{"compound": "amorphous InGaZnO4 of low density (4.75 g/cm³)", "system": "In atom (neighbours O at 2.15, 2.17, 2.20, 2.21, 2.35 and 2.55 Å; H at 2.33 Å; nearest metal Ga at 3.07 Å; 2.15 Å from the defect) at an O vacancy holding one H (charge 0; as H on metal; the missing O was bonded to 1 In and 3 Zn; nearest metals Zn at 1.8 Å, Zn at 1.9 Å, In at 2.1 Å, Zn at 2.3 Å and Zn at 3.4 Å)", "method": "HSE06 on r2SCAN geometries", "remark": "a learned potential made the glass; this form is never the stable one in HSE06", "s-orbital spin population in the atom's PAW sphere [electrons]": 0.003, "p spin population ρp inside the atom's PAW sphere [electrons]": 0.001, "d-projected spin population within the atomic PAW sphere [electrons]": 0.001}